Simulation summary

HSE06 hybrid DFT run on BaO8P2Si in C2/m, #12, oxygen interstitial (remark: further charges may be stable) finished: (+/0) CTL above the VBM = 1.26 eV, (+/0) CTL below the CBM = 6.13 eV, (0/2-) CTL above the VBM = 3.38 eV, (0/2-) CTL below the CBM = 4.01 eV